DFT results

Bi3ScSe3Te3 (R3m)
functional: r2SCAN+D3(BJ)
crystallographic density Dx: 6.976 g/cm^3
average nearest-neighbor distance ⟨dNN⟩: 2.925 Å
a: 4.199 Å
c: 60.40 Å
avg. NN distance at the Sc site (6 neighbors): 2.944 Å

Y-Sc compound Y2Sc (Cmcm)
functional: r²SCAN
crystallographic density Dx: 4.054 g/cm^3
average nearest-neighbor distance ⟨dNN⟩: 3.415 Å
a: 10.72 Å
unit-cell parameter b: 6.170 Å
c: 5.518 Å
avg. NN distance at the Y site (12 neighbors): 3.513 Å

barium magnesium telluride Ba3MgTe4 (Pm-3m)
functional: r²SCAN
crystallographic density Dx: 4.830 g/cm^3
average nearest-neighbor distance ⟨dNN⟩: 3.439 Å
a: 6.879 Å
average distance from Ba to its 6 nearest neighbors: 3.439 Å
average distance from Mg to its 6 nearest neighbors: 3.439 Å

potassium calcium indium bromide KCa2InBr6 (R3)
functional: r²SCAN
crystallographic density Dx: 3.389 g/cm^3
average nearest-neighbor distance ⟨dNN⟩: 2.962 Å
a: 7.876 Å
c: 19.52 Å
avg. NN distance at the Ca site (6 neighbors): 2.888 Å